Computed values

## amorphous SiO2 with 4.1 OH/nm², reaction O-[C4H12NSi]* + HfCl4 → O-HfCl3* + [C4H12NSi]Cl at a full inhibitor layer of bis(dimethylamino)dimethylsilane (bound by SiMe2(NMe2)2 + H* → SiC4H12N* + C2H7N; 2.1 per nm²), less one molecule per cell,, at a gas pressure of 10 Pa, in a 1.45 nm² simulation cell
transition-state theory on optB88-vdW//r2SCAN+rVV10 results
remark: not checked against measurements; one patch of a glass that a learned potential made; the reference layer relaxed to a lower form; the slab has a lower form; with estimated vibrations
log10 of the net rate per site in s⁻¹, ignoring competing reactions (150 °C): -7.6
log10 of the net rate per site in s⁻¹, ignoring competing reactions (250 °C): -6.3
log10 of the net rate per site in s⁻¹, ignoring competing reactions (350 °C): -5.4